Within hybrid DFT (HSE06), the point defect P_{Si} (site 5 of 6) in Sn2Ge2Si3 [P1] (1/12 substitution) is found to have a calculated largest energy gap near the Fermi level of 0.485 eV and a calculated energy gap between occupied and unoccupied states of 0.000 eV. Within PBEsol+SOC, FePO4 [C2221] (remark: not the ground state) is found to have a calculated largest energy gap near the Fermi level of 1.213 eV and a calculated energy gap between occupied and unoccupied states of 1.213 eV.